{"compound": "α-quartz silica", "space_group": "P3221, No. 154", "system": "As-As pair (As_Si–As_Si)", "method": "HSE", "remark": "the host may rearrange around As_Si–As_Si(0)", "E_b (> 0 is attractive) for E_F = E_v + E_g/2 [eV]": 1.00, "E_b (> 0 is attractive) for neutral pair from neutral constituents [eV]": 2.11}
{"compound": "zinc-blende ZnS", "system": "sulfur–zinc divacancy (V_S–V_Zn)", "method": "HSE", "E_b (> 0 is attractive) for (V_S–V_Zn) (q = 0) formed from V_S (q = +2) + V_Zn (q = -2) [eV]": 2.42, "E_b (> 0 is attractive) for (V_S–V_Zn) (q = -2) formed from V_S (q = 0) + V_Zn (q = -2) [eV]": 1.00}
{"compound": "cubic boron arsenide", "system": "As-C pair (As_B–C_As)", "method": "r²SCAN", "remark": "As_B–C_As(0) can rearrange into a lower defect; As_B–C_As can rearrange into a lower defect", "E_b (> 0 is attractive) for (As_B–C_As) (q = 0) formed from As_B (q = +1) + C_As (q = -1) [eV]": 1.57}
{"compound": "CuAu-type InGaAs2", "system": "Si-Zn pair (Si_Ga–Zn_Ga), alloy in an ordered configuration", "method": "HSE", "E_b (> 0 is attractive) for p-type limit, E_F = E_v [eV]": 0.30, "E_b (> 0 is attractive) for E_F = E_v + E_g/2 [eV]": 0.30, "E_b (> 0 is attractive) for n-type limit, E_F = E_c [eV]": 0.30, "E_b (> 0 is attractive) for neutral pair from neutral constituents [eV]": 0.93}
{"compound": "θ-Al2O3", "space_group": "C2/m", "system": "Ga on Al's site next to a vacancy of Al", "method": "PBE0", "remark": "the host may rearrange around v_Al(+1)", "E_b (> 0 is attractive) for (Ga_Al–V_Al) (q = +1) formed from Ga_Al (q = 0) + V_Al (q = +1) [eV]": -0.71}
{"compound": "β-gallium oxide", "space_group": "C2/m, No. 12", "system": "S-vacancy pair (S_O–V_O)", "method": "HSE", "remark": "S_O–v_O(+6) may not be converged; the host may rearrange around S_O–v_O(+6); S_O(+4) may not be converged; the host may rearrange around S_O(+4)", "E_b (> 0 is attractive) for (S_O–V_O) (q = +6) formed from S_O (q = +4) + V_O (q = +2) [eV]": -1.87}
{"compound": "m-hafnium oxide", "system": "Ca-Sc pair (Ca_Hf–Sc_Hf)", "method": "PBE0", "remark": "the host may rearrange around Ca_Hf–Sc_Hf(0); the host may rearrange around Ca_Hf(0)", "E_b (> 0 is attractive) for (Ca_Hf–Sc_Hf) (q = 0) formed from Ca_Hf (q = 0) + Sc_Hf (q = 0) [eV]": 0.83}
{"compound": "zincite (zinc oxide)", "system": "Cl-N pair (Cl_O–N_O)", "method": "r²SCAN", "E_b (> 0 is attractive) for (Cl_O–N_O) (q = +1) formed from Cl_O (q = +1) + N_O (q = 0) [eV]": 0.09, "E_b (> 0 is attractive) for (Cl_O–N_O) (q = 0) formed from Cl_O (q = +1) + N_O (q = -1) [eV]": 0.46}